DFT results

Q: What does r²SCAN+rVV10 give for ZrO2 (polar orthorhombic Pca2₁) doped with Sc on 6.25% of the cation sublattice and charge-balanced by vacancies on 1.56% of O sites (in-plane cell vectors of the polar phase's (001) plane scaled by -2% biaxial strain, own orientation of lowest energy, one special quasi-random Zr30Sc2O63 cell) (remark: not checked against measurements)?
A: The calculated bandgap (counting any defect levels) is 3.8 eV.

Q: What does r2SCAN meta-GGA give for interstitial Ga in wurtzite GaN in P63mc (charge +1) (remark: such values missed their lab check, which had only other elements)?
A: The initial-state Ga 2p BE shift vs. pristine bulk (one atom, 0.0 Å from defect center) is 1.07 eV, the initial-state Ga 2p BE shift vs. pristine bulk (one atom, 2.3 Å from defect center) is 0.63 eV, the mean initial-state Ga 2p binding energy shift of 2 atoms at 2.4 Å from the defect centre, relative to the pristine crystal is 0.90 eV, the mean initial-state Ga 2p binding energy shift of 2 atoms at 2.6 Å from the defect centre, relative to the pristine crystal is 0.68 eV, the initial-state Ga 2p BE shift vs. pristine bulk (one atom, 2.7 Å from defect center) is 0.81 eV and the initial-state Ga 2p BE shift vs. pristine bulk (one atom, 3.5 Å from defect center) is 0.27 eV.

Task: estimate the r²SCAN+rVV10 result for ZrO2 (polar orthorhombic Pca2₁) doped with Zn on 3.12% of the cation sublattice and charge-balanced by vacancies on 1.56% of O sites ((001) layer strained biaxially by -2%, random alloy modelled by a single Zr31ZnO63 SQS, no domain walls, long axis as 1 and polarization direction as 3, fluorite taken as the nonpolar reference) (remark: not checked against measurements).
Answer: stiffness tensor element c11 420 GPa, stiffness tensor element c22 371 GPa, stiffness tensor element c33 397 GPa, stiffness tensor element c23 144 GPa, stiffness tensor element c13 133 GPa and stiffness tensor element c12 186 GPa

Q: What does HSE06 ΔSCF on r²SCAN geometries give for a pair made of oxygen at the nitrogen position and oxygen at the nitrogen position in aluminium nitride (charge 0, atom: O with 3 Al at 1.80 to 1.82 Å, part of the defect) (remark: such values missed their lab check)?
A: The ΔE_B(O 1s) relative to O_N (q = +1) is -2.46 eV.

Task: estimate the DFT-LDA result for tetragonal (P42/nmc) ZrO2 doped with 6.25 at.% Ge (cation basis) (in-plane cell vectors of the polar phase's (111) plane scaled by -1% biaxial strain, own orientation of lowest energy, one special quasi-random Zr30Ge2O64 cell) (remark: not checked against measurements).
Answer: shortest axis of the pseudocubic unit cell 5.003 Å, intermediate axis length of the pseudocubic unit cell 5.024 Å and pseudocubic long-axis length 5.114 Å

Q: What does optB88-vdW//rev-vdW-DF2 give for the reaction MoOBr2* → MoOBr* + Br* on Mo/N-terminated β-Mo2N(001) (remark: the same calculation in rev-vdW-DF2 missed its lab check)?
A: The activation energy from the adsorbed reactant is 0.33 eV.

Task: estimate the r²SCAN+rVV10 result for AlMe2(OiPr) adsorbed on α-cristobalite SiO2(101) with 4.9 Si-CH3 per nm² (coverage 0.61 per nm², intact).
Answer: shortest nonbonded Al···H distance between adsorbate Al and surface H 2.40 Å and maximum adsorption-induced Al–O bond length change 0.012 Å

Task: estimate the DFT-LDA result for perovskite SrZrO3 ((001) film at -2% biaxial strain, space group P21/m, pseudocubic axes a ≤ b) (remark: the same calculation in PBEsol on the r2SCAN+rVV10 structure missed its lab check).
Answer: ε_∞ along a 4.67, bb component of the electronic dielectric tensor 4.64 and high-frequency dielectric constant along c 4.70